Computed values

1. ordered Ba$_{0.5}$Ca$_{0.5}$Mg$_{4}$Y (space group P3m1): r²SCAN (remark: doubtful: it includes the strain energy of another functional's geometry) enthalpy of formation -0.07 eV/atom
2. RuNiAl$_{2}$, film, in (110) orientation,, t ≈ 10 Å, outermost Al atoms replaced with Si: r²SCAN electronic density of states near the Fermi level (within about 0.2 eV) 0.286 states/eV per atom
3. MgAl (space group Pmma): AM05 electronic density of states near the Fermi level (within about 0.4 eV) 0.399 states/eV per atom, highest Γ-point phonon frequency of the simulation cell 309.3 cm^-1, alloy formation energy referenced to the P63/mmc phases of magnesium and aluminum 16.93 meV/atom
4. Mg3Zn3TeSe5 (space group P31m), Sb substituting for Se (next to 1 Mg and 3 Zn), 20% Sb: mBJ (remark: doubtful: the moment doesn't fit the electron count, so bands are partly filled on this k-mesh) total magnetic moment per cell 0.750 μ_B, largest on-site spin moment 0.182 μ_B
5. BN (boron nitride) (space group Fmm2), substitutional O impurity at the N site, doped at 1 in 12, biaxially strained by +0.75% in the (010) plane: DFT-LDA (remark: doubtful: it includes the strain energy of another functional's geometry) energy of substitution 0.85 eV
6. Ga3Te2S, sheet: PET-MAD-S 1.6 (machine-learned potential) enthalpy of formation -0.52 eV/atom
7. InAlO$_{3}$ (space group R3c): vdW-DF-cx (remark: doubtful: it includes the strain energy of another functional's geometry) enthalpy of formation -2.42 eV/atom
8. VOCl (vanadium oxymonochloride) (space group Pmmn), free-standing 2D crystal, 1L: r²SCAN+rVV10 conduction band minimum below the vacuum level 5.43 eV
9. ScSb$_{3}$Se$_{4}$Te$_{2}$ (space group Cm), neutral Sc self-interstitial, 30-atom cell, chemical potentials of the pure elements: PET-OMat-S+D3(BJ) (machine-learned potential) energy of formation -1.48 eV
10. spinel magnesium gallium oxide (space group Fd$\bar{3}$m), neutral Mg antisite on the Ga site, 28-site supercell: revPBE calculated largest gap near E$_{F}$ 3.669 eV, calculated occupied-unoccupied gap 0.000 eV
11. alpha-lithium metagallate, (11$\bar{2}$0) surface plane, 7.2 Å slab: HSE06@PBE calculated band gap E$_{g}$ 4.23 eV; vs experiment: bulk LiGaO2 (Pna21): band gap 5.2 eV
12. Ta$_{2}$V$_{3}$Mn (space group R$\bar{3}$m), substitutional Fe impurity at the vanadium site, 1 of 12 replaced: GGA-PBEsol electronic density of states near the Fermi level (within about 0.4 eV) 0.721 states/eV per atom
13. Tl$_{3}$SiF$_{7}$ (space group P4/mbm): RPBE effective mass of electrons 0.48 m_0
14. Ga6Al2AsP5Sb2 (space group Pm): GGA-PBE avg. distance from As to its 4 NNs 2.489 Å, avg. distance from P to its 4 NNs 2.427 Å
15. beta-Si3N4 (space group P63/m), (0001) surface, 4.4 Å film: HSE06@PBE conduction band minimum below the vacuum level 4.15 eV; vs experiment: Si3N4 (amorphous): electron affinity 2 eV
16. Co$_{4}$Mn$_{3}$WP$_{4}$ (space group Pm): MACE-MPA-0 (machine-learned potential) enthalpy of formation -0.61 eV/atom